[DFT (r2SCAN)] Mg₃Rh₄Ge (space group I4/mmm, tetragonal): C11 = 272 GPa, C12 = 93.2 GPa, C13 = 98.5 GPa, C33 = 242 GPa, C44 = 85.2 GPa, C66 = 79.6 GPa
[DFT (r2SCAN)] NiSn (space group P6/mmm): average Bader volume per Ni atom = 12.9 Å³, average Bader volume per Sn atom = 21.1 Å³
[r2SCAN+rVV10] C₁₀H₁₆Br₂N₂Ni (space group P1̄, triclinic): hole effective mass along c = 3.7 m_0, hole eff. mass (a direction) = 8.5 m_0
[DFT (r2SCAN)] SrNiGe₂Si (space group I4mm, tetragonal): E_f = -0.4 eV/atom
[DFT (r2SCAN)] Pd₉PtAl₂ (space group P4/mmm, tetragonal): unscreened Drude plasma frequency ħω_p = 3.87 eV, minimum principal-axis bare plasma energy ħω_p,min = 3.43 eV, negative of the ratio of the real to the imaginary part of the permittivity at 633 nm = 0.65, total solar absorptance of an opaque surface = 31 %, visible light transmission (VLT) through a 10 nm film = 24 %, spectral width of the hyperbolic regime = 0.00 eV
[r2SCAN+U+rVV10] ZrVI₆ (space group P3̄1m, trigonal): pressure coefficient of the band gap dE_g/dP = -60.8 meV/GPa, calculated bandgap volume deformation potential αV = 0.75 eV, calculated V(∂Eg^dir/∂V) = 0.71 eV, volume dependence of the magnetic moment, ∂ln m/∂ln V = 0.03, B = 12.4 GPa
[DFT (r2SCAN)] La₂PdSn₃ (space group Cm, monoclinic): E_f = -0.8 eV/atom
[DFT (r2SCAN)] YScRuPd (space group F4̄3m, cubic): unscreened plasma frequency = 4.13 eV, root-mean-square Fermi velocity = 5.82 ×10⁵ m/s, product of electrical resistivity ρ and carrier mean free path λ = 17.6 ×10⁻¹⁶ Ω m²
[DFT (r2SCAN)] Tb₅Au₂Bi (space group I4/mcm, tetragonal): minimum Tb–Au interatomic distance = 3.01 angstrom, minimum Tb–Bi interatomic distance = 3.28 angstrom
[DFT (r2SCAN)] Hf₃Zr₃GeSb₂ (space group P6̄2m, hexagonal): C11 = 223 GPa, C12 = 95.0 GPa, C13 = 81.0 GPa, C33 = 197 GPa, C44 = 74.3 GPa
[DFT (r2SCAN)] Y₄ZnC₂S (space group P6̄m2, hexagonal): unscreened plasma frequency = 2.06 eV, root-mean-square Fermi velocity = 5.01 ×10⁵ m/s, product of electrical resistivity ρ and carrier mean free path λ = 62.8 ×10⁻¹⁶ Ω m², min. plasma freq. = 0.10 eV, max. plasma freq. = 2.52 eV, product of bulk resistivity and mean free path (ρ0λ) along the optimal axis = 42.0 ×10⁻¹⁶ Ω m²
[DFT (r2SCAN)] ScZnIn (space group P6₃/mmc, hexagonal): ρλ along the worst axis = 18.0 ×10⁻¹⁶ Ω m²
[DFT (r2SCAN)] Zr₂CrPt (space group P4/mmm, tetragonal): absolute value of the nuclear quadrupole coupling constant of chromium = 11.6 MHz, highest ν_NQR(Cr) = 5.78 MHz
[hybrid DFT (HSE06)] NaAlMo₂O₈ (sodium aluminum molybdate) (space group P3̄m1, trigonal): calculated bandgap energy = 5.3 eV; vs measured: NaAlMo2O8 (monoclinic, C2/c): optical gap 4.5 eV (ceramic, diffuse reflectance)
[r2SCAN+rVV10] Na2LiNpBr6 (space group R3): net magnetization = 0.4 μB/atom
[DFT (r2SCAN)] Y₂ZrIn (space group P4/mmm, tetragonal): interband ε2 averaged over 800–2500 nm = 34
[r2SCAN with spin–orbit coupling] Li₂AgBr₂Cl (space group Cmc2₁, orthorhombic): magnitude of the valence-band spin splitting = 2 meV, magnitude of the conduction-band spin splitting = 0.00 meV
[DFT (r2SCAN)] KCa(NH₂)₃ (space group P2₁/c, monoclinic): minimum N–H interatomic distance = 1.02 angstrom, minimum Ca–N interatomic distance = 2.45 angstrom, minimum K–N interatomic distance = 2.87 angstrom
[r2SCAN+rVV10] RbScAu₂Sb₂ (space group P3̄m1, trigonal): absolute value of the nuclear quadrupole coupling constant of scandium = 7.11 MHz, highest ν_NQR(Sc) = 1.52 MHz, Sb-site Vzz = -15.6 ×10²¹ V/m², EFG asymmetry parameter η at the Sb site = 0.00, absolute value of the nuclear quadrupole coupling constant of antimony = 204 MHz, highest ν_NQR(Sb) = 61.3 MHz
[DFT (r2SCAN)] Mg3PdIn3Ge2 (space group P-62m): Ge 4s electron count per atom (filled states) = 1.5, mean energy of the filled germanium 4s states measured from the Fermi level = -8.61 eV, Ge 4p electron count per atom (filled states) = 3.6, mean energy of the filled germanium 4p states measured from the Fermi level = -2.91 eV
[r2SCAN+rVV10] LiPu₂Cl₈ (space group C2/m, monoclinic): charge-current spin polarization Pj = 100 %
[r2SCAN with spin–orbit coupling] zincblende aluminum antimonide: depth of the split-off band below the valence-band maximum = 0.66 eV, magnitude of the valence-band spin splitting = 0.00 meV, magnitude of the conduction-band spin splitting = 1 meV
[r2SCAN+rVV10] Rb₆MgCl₈ (space group Fm3̄m, cubic): minimum Mg–Cl interatomic distance = 2.57 angstrom, minimum Rb–Cl interatomic distance = 3.21 angstrom
[hybrid DFT (HSE06)] La₃As₂O₇Br (space group P4₂/mnm, tetragonal): calculated min. direct gap = 4.26 eV, calculated E_gap with SO coupling = 4.27 eV
[DFT (r2SCAN)] NiPdPtSn (space group P4/nmm): imaginary part of the interband dielectric function at 0.5 eV = 60, imaginary part of the interband dielectric function at 0.75 eV = 39, imaginary part of the interband dielectric function at 1 eV = 35, imaginary part of the interband dielectric function at 1.25 eV = 24, imaginary part of the interband dielectric function at 1.5 eV = 20, imaginary part of the interband dielectric function at 2 eV = 16
[DFT (r2SCAN)] Ti₂NbMo (space group F4̄3m, cubic): unscreened Drude plasma frequency ħω_p = 6.14 eV, lowest-energy plasmon = 10.15 eV, negative of the ratio of the real to the imaginary part of the permittivity at 633 nm = 0.08, total solar absorptance of an opaque surface = 38 %, visible light transmission (VLT) through a 10 nm film = 22 %, interband ε2 averaged over 800–2500 nm = 33
[GW (G₀W₀@r2SCAN)] Ca2PO3N (space group Pnma): calculated min. direct gap = 6.57 eV, quasi-particle pole strength at the valence band top = 0.80, Z_CBM = 0.85
[r2SCAN+rVV10] Y₄InSe₃ (space group I4/mmm, tetragonal) (remark: metallic, and in good metals electrons carry most of the heat): B/G ratio = 1.66, longitudinal wave speed cL = 4.78 km s⁻¹, transverse acoustic velocity = 2.76 km s⁻¹, average sound velocity = 3.07 km s⁻¹, TD = 311 K, amorphous limit of the lattice thermal conductivity = 0.67 W/(m K)
[DFT (r2SCAN)] Nb₂MoRu (space group P4/mmm, tetragonal): DOS at the Fermi level = 0.36 per eV per atom
[r2SCAN+rVV10] Ba2MnSbSe5 (space group Cmc21): Ba 5p electron count per atom (filled states) = 6.0, mean energy of the filled barium 5p states measured from the Fermi level = -12.51 eV, Mn 3d electron count per atom (filled states) = 5.3, mean energy of the filled manganese 3d states measured from the Fermi level = -2.93 eV, Sb 5s electron count per atom (filled states) = 1.9, mean energy of the filled antimony 5s states measured from the Fermi level = -8.24 eV
[r2SCAN+U] Li₆Co₂O₇ (space group P1̄, triclinic): E_f = -1.7 eV/atom
[DFT (r2SCAN)] AmOF (space group R3̄m, rhombohedral): energy above the convex hull = 0.0 meV per atom, atomization energy per atom = 5.67 eV/atom, mass per unit volume = 10.46 g cm⁻³, formation energy E_f calculated with spin–orbit coupling (SOC) = -3.709 eV/atom